With r2SCAN+rVV10, we obtain for AuSbSe2 (R-3m, #166) an in-plane (ab) hole effective mass of 0.76 m0 and a hole effective mass along the c axis of 0.47 m0.
Calculations on AsSeBr (P2_1/m, #11) with r2SCAN+rVV10 yield a hole effective mass along the b axis of 0.83 m0, a m*h (9° off [101]) of 1.1 m0 and a m*h (12° off [10−1]) of 2.9 m0.
Calculations on C10H14N3NaO5S (P-1, #2) with r2SCAN+rVV10 yield a m*h (19° off [11−1]) of 6.9 m0.
Calculations on the barium tin sulfide Ba5SnS6 (C2/m, #12) with r2SCAN+rVV10 yield a hole effective mass mh* at 35° from [001] of 1.0 m0, an effective hole mass along a direction tilted 35° from the normal to the b–c plane of 4.2 m0 and a hole effective mass along the b axis of 29 m0.
Calculations on the lead iridium bromide Pb2IrBr8 (P-1, #2) with r2SCAN+rVV10 yield an effective mass of holes at 17° to the b-axis of 2.1 m0, a mh* (12° from a) of 4.4 m0 and an effective mass of holes at 21° to the ab-plane normal of 6.3 m0.
With r2SCAN+rVV10, we obtain for the rubidium potassium hydride Rb5KH6 (C2/m, #12) a hole effective mass along the b axis of 1.2 m0 and an effective mass of holes in the plane normal to that direction of 1.1 m0.
Calculations on MgHgCd2S4 (I-42m) with r2SCAN+rVV10 yield an in-plane (ab) hole effective mass of 1.0 m0 and a hole effective mass along the c axis of 1.0 m0.
Calculations on YPaN2Se (I4mm, #107) with DFT-r2SCAN yield an in-plane (ab) hole effective mass of 0.59 m0 and a hole effective mass along the c axis of 1.2 m0.
Calculations on Na2CeSbTe4 (P2/m) with r2SCAN+rVV10 yield a hole effective mass along the b axis of 42 m0.
Calculations on the sodium strontium hafnium sulfide Na2SrHfS4 (P2/m, #10) with DFT-r2SCAN yield a hole effective mass along the b axis of 0.37 m0, a hole effective mass mh* at 2° from [001] of 1.1 m0 and an effective hole mass along a direction tilted 2° from the normal to the b–c plane of 15 m0.
With DFT-r2SCAN, we obtain for Gd(SH)S (P2_1/m, #11) a mh* (3° from a) of 0.36 m0, a hole effective mass along the b axis of 1.1 m0 and an effective mass of holes at 3° to the ab-plane normal of 2.3 m0.
With r2SCAN+rVV10, we obtain for CsAs4O6Br (P6/mmm, #191) an in-plane (ab) hole effective mass of 0.81 m0.
Calculations on Rb4AuICl2 (P2/m) with r2SCAN+rVV10 yield a hole effective mass along the b axis of 1.2 m0 and a hole effective mass along a of 6.1 m0.
With r2SCAN+rVV10, we obtain for C16H8O3 (P-1, #2) an effective hole mass along a direction tilted 18° from the normal to the b–c plane of 0.81 m0 and an effective mass of holes at 15° to the b-axis of 3.1 m0.
With DFT-r2SCAN, we obtain for Cs2HPO4·2H2O (P2_1/c, #14) an effective hole mass along a direction tilted 9° from the normal to the b–c plane of 40 m0.
With r2SCAN+rVV10, we obtain for the rubidium sodium lead arsenide RbNaPb2As2 (P3m1, #156) an in-plane (ab) hole effective mass of 0.58 m0 and a hole effective mass along the c axis of 0.26 m0.
Calculations on chromium sulfide bromide (Pmmn, #59) with r2SCAN+rVV10 yield a hole effective mass along the b axis of 0.50 m0, a hole effective mass along a of 2.4 m0 and a hole effective mass along the c axis of 2.4 m0.
Calculations on Li4Er3TmS8 (R-3m) with DFT-r2SCAN yield an in-plane (ab) hole effective mass of 2.1 m0 and a hole effective mass along the c axis of 0.45 m0.
With r2SCAN+rVV10, we obtain for C6H8N4 (Pna21) a hole effective mass along the b axis of 1.4 m0, a hole effective mass along the c axis of 2.6 m0 and a hole effective mass along a of 32 m0.
With DFT-r2SCAN, we obtain for calcium metavanadate (Pmn2_1, #31) a hole effective mass along the c axis of 3.9 m0, a hole effective mass along a of 7.3 m0 and a hole effective mass along the b axis of 30 m0.
Calculations on CsMnInBr4 (P21/m) with r2SCAN+U+rVV10 yield a mh* (2° from a) of 0.45 m0, an effective mass of holes at 2° to the ab-plane normal of 2.1 m0 and a hole effective mass along the b axis of 7.8 m0.
With DFT-r2SCAN, we obtain for CuZnO(AsO4) (Pnnm, #58) a hole effective mass along a of 0.83 m0, a hole effective mass along the b axis of 4.1 m0 and a hole effective mass along the c axis of 5.7 m0.
Calculations on the lanthanum cerium aluminum oxide LaCeAl2O6 (P4/mmm, #123) with r2SCAN+U yield an in-plane (ab) hole effective mass of 24 m0.
Calculations on Al2Te4O11 (P21/c) with DFT-r2SCAN yield an effective hole mass along a direction tilted 19° from the normal to the b–c plane of 1.2 m0, a hole effective mass mh* at 19° from [001] of 5.4 m0 and a hole effective mass along the b axis of 10 m0.
With r2SCAN+rVV10, we obtain for K2SrCu2Cl6 (C2/m) a hole effective mass along the b axis of 2.1 m0, a mh* (12° from a) of 11 m0 and an effective mass of holes at 12° to the ab-plane normal of 44 m0.
With DFT-r2SCAN, we obtain for Cu3Sb(PO4)4 (Pm) a hole effective mass along a of 1.6 m0.
Calculations on NaAgZn2F6 (C2/c) with DFT-r2SCAN yield a m*h (21° off [10−1]) of 28 m0.
Calculations on C7H14O2Cl2 (P1, #1) with r2SCAN+rVV10 yield a m*h (13° off [10−1]) of 2.8 m0, a mh* (14° from a) of 21 m0 and a hole effective mass at 12° from the normal to the ac plane of 22 m0.
With r2SCAN+rVV10, we obtain for CsTbSe4 (P4/nbm) an in-plane (ab) hole effective mass of 0.31 m0.
With r2SCAN+rVV10, we obtain for the cesium silver bismuth chloride CsAgBiCl6 (C2, #5) a hole effective mass along the b axis of 14 m0 and an effective hole mass along a direction tilted 2° from the normal to the b–c plane of 17 m0.
With DFT-r2SCAN, we obtain for the barium lanthanum uranium nitride Ba3La2UN6 (C2/m, #12) an effective mass of holes in the [101] direction of 0.62 m0, a hole effective mass along the b axis of 0.72 m0 and a m*h (2° off [10−1]) of 2.7 m0.
With r2SCAN+U+rVV10, we obtain for the silver tungsten chloride AgWCl6 (P-1, #2) a m*h (19° off [1−11]) of 0.96 m0, a m*h (4° off [110]) of 1.6 m0 and a m*h (22° off [1−1−1]) of 3.0 m0.